Calculated properties

[r²SCAN+rVV10] monoclinic InGeTe₂ [P2₁/c, No. 14]: shear modulus = 7 GPa, Young's modulus = 19 GPa
[r²SCAN] tetragonal Sc₂Ni₂GeTe(102) [I4̄2d, No. 122], spin polarisation off: surface energy = 1.5 J/m²
[r²SCAN+U] monoclinic CaMnSi₂O₆ [C2/c, No. 15]: formation energy = -3.0 eV per atom; vs lab value: formation enthalpy -3.0546 eV/atom (clinopyroxene, 298 K)
[HSE06] tetragonal CuIn₂AsTe₂ [I4̄m2, No. 119]: calculated least direct gap = 0.63 eV